Computed values

Crystal & Space group & System & Theory & Remark & Result \\
\hline
bilayer of a-HfO$_{2}$ on top of a-InGaZn$_{4}$O$_{7}$ & - & added N atom (bonded to 1 H at 1.02 Å, 1 Ga at 1.91 Å, 1 Zn at 2.02 Å and 1 Hf at 2.16 Å; 0.7 Å into the amorphous InGaZn4O7 from the interface) at an O vacancy with added NH (charge 0; 1.2 Å into the amorphous InGaZn4O7 from the interface) in a stack & PBEsol ΔSCF on HSE06 geometries & atoms' shifts narrowly missed their lab check; one small model of the interface & core-level N 1s binding energy (from the valence band maximum of amorphous InGaZn4O7, calibrated to one measured line) 395.85 eV \\
amorphous InGaZnO4 of low density (4.75 g/cm³) & - & O atom (bonded to 2 Ga and 1 Zn; 2.94 Å from the defect) at an O vacancy holding two H (charge 0; as two H on metals; the missing O was bonded to 1 In, 1 Ga and 1 Zn; nearest metals Ga at 2.0 Å, Zn at 2.2 Å, In at 2.2 Å, Ga at 3.0 Å and Zn at 3.7 Å) & LAK on r2SCAN geometries & such values missed their lab check; a learned potential made the glass & quadrupole coupling C_Q of ¹⁷O 4.68 MHz \\
fcc Ir bicrystal with an asymmetric 52.2° Σ75 boundary (3 $\bar{4}$ 0)∥(2 $\bar{1}$1 10) and interstitial O at the boundary & - & rank 1 among 132 sites, lowest MLIP energy first, solute density 0.9 nm⁻² & LAK + Landauer transport & the same calculation in r2SCAN missed its lab check on pure metals' clean boundaries & specific resistance added to the clean boundary's 0.025 fΩ m²; specific resistance 0.641 fΩ m²; mean electron reflection probability (incident from the (3 -4 0) grain) 56.4 %; mean electron reflection probability (incident from the (2 -11 10) grain) 55.7 %; Landauer conductance per area 0.8746 ×10¹⁵ S/m² \\
amorphous oxide of In and Ga in the atomic ratio 1:1 & - & In atom (bonded to 5 O; to 6 O without the defect; 3.68 Å from the defect) at interstitial H (charge -1; as H on metal; nearest metals Ga at 1.7 Å, In at 2.0 Å, Ga at 3.3 Å, In at 3.3 Å and In at 3.4 Å) & DFT (r2SCAN) & not checked against measurements; a learned potential made the glass; usually not the lowest form at this charge; without the cell's charged background, about 0.2 eV higher per unit of positive charge; with the core hole its sign may differ & initial-state In 1s binding-energy shift (relative to its element's mean in the defect-free film) -0.70 eV; initial-state In 1s binding-energy shift (relative to the same atom without the defect) -0.19 eV \\
interstitial hydrogen near the interfaces of Si$_{3}$N$_{4}$ with the two polar faces of GaN & - & 0.2 Å into the amorphous Si3N4 from interface 2, the N face, (000-1), of GaN against Si3N4, bonded to 1 N at charge +1, bonded to 1 N at charge -1 & TASK & one site in one model; the H stays a proton, with its electrons on the stack's own atoms; its depth differs with its charge; the same calculation in HSE06 missed its lab check & transition level above valence band of GaN (+1/-1) 2.63 eV \\
oxygen vacancy in amorphous In–Ga–Zn–O (In:Ga:Zn = 1:3:6) & - & simulation cell of 154 atoms, sample ID 8, Fermi level at the conduction band bottom, energies vs. ½O$_{2}$ & DD-PBE0 & a learned potential made the glass; not checked against measurements & formation energy at the most stable site (charge +2) 3.54 eV; formation energy at the most stable site (charge 0) 2.64 eV \\
gas-phase dissociative electron attachment e⁻ + ZnMe(iBu) → ZnMe⁻ + iBu & - & - & B2GP-PLYP-D3(BJ)//ωB97X-D3(BJ) & not checked against measurements & thermochemical threshold energy at 0 K 2.18 eV \\
adsorbed SiH$_{2}$CH$_{3}$ on Si-terminated TaSi$_{2}$(10$\bar{1}$2) & - & - & r2SCAN+rVV10//rev-vdW-DF2 & the same calculation in rev-vdW-DF2 missed its lab check & formation energy (against CH4(g), SiH4(g) and H2(g)) -0.90 eV \\
BaZrO$_{3}$ with the perovskite structure & - & epitaxial (111) film, 0% in-plane biaxial strain, C2/m symmetry & r2SCAN+rVV10 & not checked against measurements; its symmetry isn't settled & share of O in the valence band edge 0.99; share of Zr in the conduction band edge 0.89; share of Ba in the conduction band edge 0.07 \\
isolated neutral Cu–Ga atom pair & - & minimum-energy electronic state among those found & scalar-relativistic r2SCAN & - & highest occupied orbital energy (2 Å apart) -4.67 eV \\
2H-WSe2 & P63/mmc & Ni on W's site, with the pure elements as reservoirs & r2SCAN+rVV10 with HSE06 band edges & not checked against measurements & formation energy with Fermi level in mid gap 3.42 eV; most stable charge with Fermi level in mid gap -1 e \\
SiO$_{2}$ (amorphous, 4.1 surface F per nm²) & - & aniline adsorbed, cell footprint 1.45 nm² & rev-vdW-DF2//r2SCAN+rVV10 & not checked against measurements; one patch of a glass that a learned potential made; the slab has a lower form & molecular adsorption energy (negative if bound) -0.59 eV \\
Al(CH$_{3}$)Br/Mo(321) & - & - & RPBE//rev-vdW-DF2 & the same calculation in rev-vdW-DF2 missed its lab check; some starts fell apart, so it may be short-lived & formation energy (against Al(s), HBr(g), CH4(g) and H2(g)) -1.88 eV \\
an O vacancy holding two H in amorphous Ga-Zn oxide (Ga:Zn = 1:5) & - & 7 sampled sites that can trap electrons, Fermi level at the conduction band minimum & DD-PBE0 & a learned potential made the glass; not checked against measurements & share of sites whose stable charge is 0 100 % \\
unsupported 16-cation-layer (110) slab cleaved from ferroelectric o-ZrO$_{2}$ (Pca21) & - & bare slab, polar direction along c & r2SCAN+rVV10 & not checked against measurements; the k-mesh can miss a band edge & electron affinity (from the bulk band edge, mean of both faces) 1.72 eV \\
zincblende boron phosphide & - & Mo replacing B, q = +1, 2S = 2, no scattering by free electrons or holes & r2SCAN + T-matrix and Boltzmann transport & this method missed its lab check on dopants that give free carriers; leaves out scattering by the defect's spin or reorientation & threshold defect concentration (lowering the lattice thermal conductivity at 300 K by 10%) 1.3e+18 cm⁻³; threshold defect concentration (lowering the lattice thermal conductivity at 300 K by 50%) 2.4e+19 cm⁻³ \\